Computed values

Compound, System, Method, Remark, Result
neutral O atom interacting with a neutral Cu atom in vacuum, "lowest electronic state found, head-on collision, by centre-of-mass energy", scalar-relativistic CCSD(T), not checked against measurements, internuclear separation at closest approach for E = 1 eV 1.325 Å; internuclear separation at closest approach for E = 3 eV 1.267 Å; internuclear separation at closest approach for E = 10 eV 1.144 Å; internuclear separation at closest approach for E = 30 eV 0.974 Å; internuclear separation at closest approach for E = 100 eV 0.751 Å; internuclear separation at closest approach for E = 300 eV 0.559 Å
neutral F atom interacting with a neutral Ba atom in vacuum, "lowest electronic state found, head-on collision, by centre-of-mass energy", scalar-relativistic ωB97M-V, not checked against measurements, internuclear separation at closest approach for E = 1000 eV 0.4931 Å; internuclear separation at closest approach for E = 3000 eV 0.3264 Å
an isolated pair of neutral I and Lu atoms, "lowest electronic state found, head-on collision, by centre-of-mass energy", scalar-relativistic PBE0, not checked against measurements, internuclear separation at closest approach for E = 1 eV 2.063 Å; internuclear separation at closest approach for E = 3 eV 1.987 Å; internuclear separation at closest approach for E = 10 eV 1.816 Å; internuclear separation at closest approach for E = 30 eV 1.578 Å; internuclear separation at closest approach for E = 100 eV 1.263 Å; internuclear separation at closest approach for E = 300 eV 0.993 Å
an isolated pair of neutral Zn and Te atoms, "lowest electronic state found, head-on collision, by centre-of-mass energy", scalar-relativistic PBE0, not checked against measurements, internuclear separation at closest approach for E = 1 eV 1.933 Å; internuclear separation at closest approach for E = 3 eV 1.814 Å; internuclear separation at closest approach for E = 10 eV 1.607 Å; internuclear separation at closest approach for E = 30 eV 1.372 Å; internuclear separation at closest approach for E = 100 eV 1.106 Å; internuclear separation at closest approach for E = 300 eV 0.881 Å